Simulation summary

Al3AsSb2 [I-4m2], -3% uniaxial strain along [001]; PBEsol+D3(BJ); V/N 26.0 Å³ per atom
AgCo4Nb [F-43m]; r²SCAN (remark: doubtful); V/N 12.9 Å³ per atom
Al3NPAs [P3m1], +2% uniaxial strain along [1-100]; PET-OMAD-S (machine-learned potential); lowest q = 0 optical phonon frequency ν_opt (minus sign if imaginary) 48.20 cm-1
Nb2ScYO8 [I-4]; HSE06+BSE; electron–hole binding energy of the lowest direct excitonic state 0.714 eV; energy of the first bright exciton 4.701 eV; BSE refractive index at 589 nm 2.295
Cd3Sn2SSe4 [R3m]; vdW-DF2; formation energy -0.50 eV per atom
GaIn5S8 [I-4]; HSE06; V/N 23.4 Å³ per atom
CuInSe2 [P-4m2], -1.5% biaxial strain in the (001) plane; LDA; strain energy 2.139 meV atom⁻¹; average in-plane stress (tensile positive) -0.973 GPa
RhCu [P4mm], on the lattice of PtCu; vdW-DF; density of states within about 0.2 eV of the Fermi energy 1.464 states/eV per atom
B2Al2PSb2As [C2]; PBEsol (remark: doubtful: the gap is so narrow that the bands may be inverted); conduction-band effective mass 0.35 m_e
Ga4PAs3 [P-4m2]; r²SCAN; bulk modulus B 77 GPa
Li4AgCl5 [R3m], +1% uniaxial strain along [1-100]; PET-MAD-S 1.6 (machine-learned potential); strain energy 0.107 meV atom⁻¹; uniaxial stress (tension positive) 0.182 GPa
CdHg2ZnTe4 [Pm]; HSE06; calculated energy gap 0.79 eV
Ga2In2As3Sb [P3m1], -0.8% strain applied along the [1-100] axis; r²SCAN (remark: without LO-TO splitting); highest Γ-point phonon frequency 251 cm-1
Pd3GeSi2 [P4/mmm]; HSE06; density of states within about 0.2 eV of the Fermi energy 0.308 states/eV per atom
MgCaSb [I4/mmm]; PBEsol; density of states within about 0.2 eV of the Fermi energy 0.254 states/eV per atom; Hill shear modulus 30.74 GPa; Young's modulus E in the Hill approximation 75.40 GPa; C11 85.42 GPa; C12 38.35 GPa; C13 16.93 GPa
HgNa2O2 [I4/mmm], -1.5% strain applied along the [100] axis; B3LYP; calculated energy gap 3.29 eV
antiperovskite tetramanganese nitride [Pm-3m], pressure: 6 GPa; HSE03; lowest q = 0 optical phonon frequency ν_opt (minus sign if imaginary) 209.5 cm-1
BaTiF6 (barium hexafluorotitanate) [R-3m], -1.2% strain applied along the [11-20] axis; GW (G₀W₀@r²SCAN); calculated min. direct gap 8.652 eV
CaLiSeCl [R3m]; HSE06 (remark: doubtful: it includes the strain energy of another functional's geometry); formation energy -1.83 eV per atom
BaCdOSe [P63mc], +1.5% biaxial strain in the (0001) plane, other dimensions held; LDA (remark: without LO-TO splitting); highest Γ-point phonon frequency 509 cm-1
Cd3InGa2P3Se3 [Cm]; rMS-RPBEl; conduction-band effective mass 0.07 m_e
PtRu2Ta [I-4m2]; PBEsol; V/N 14.6 Å³ per atom
CuAgScSi [F-43m]; HSE06; bulk modulus B 110 GPa
WP4 [C2/m]; vdW-DF3-opt1; calculated energy gap 0.00 eV
CsYHgBr6 [P312], at 1 GPa; PBEsol; average ε∞ 3.679; directionally averaged long-wavelength refractive index 1.918; extraordinary minus ordinary refractive index -0.144
AuIn4Sb5 [Imm2]; rev-vdW-DF2; formation energy 0.02 eV per atom
AlB2N2P [I-4m2], at 10 GPa; r²SCAN; V/N 9.0 Å³ per atom
CdIn2F4 [I4/mmm]; r²SCAN+rVV10; bulk modulus B 45 GPa
Pt4S2Se5Te [P3m1], +1.5% biaxial strain parallel to (0001); optB88-vdW; density of states within about 0.4 eV of the Fermi energy 0.283 states/eV per atom
In7P6Sb [R3m]; PBEsol; V/N 26.6 Å³ per atom
D022 Ni3V [I4/mmm]; OFR2; average vF 2.789 10⁵ m/s
CdSnO3 (cadmium metastannate) [R3c]; PBEsol; longitudinal wave speed cL in a polycrystal 5.900 km s⁻¹; polycrystalline shear wave velocity 3.108 km s⁻¹; elastic-constant Debye temperature TD 446.8 K [experiment: CdSnO3 (perovskite structure, Pnma): longitudinal speed of sound 6.33 km/s (polycrystal), transverse speed of sound 3.38 km/s (polycrystal)]